- CdAt2 [R-3m]: HSE06+D3 computed Eg 2.20 eV
- TlSe-type In₀.₅Ga₀.₅Se: SCAN+rVV10 computed Eg 0.00 eV
- MgHfIr2 [P4/mmm], (110) surface, 6.8 Å film: SCAN+rVV10 computed Eg 0.00 eV
- Zr3Ir2PdAl3 [P-62m], (10-10) surface, 18.5 Å film: optB88-vdW computed Eg 0.00 eV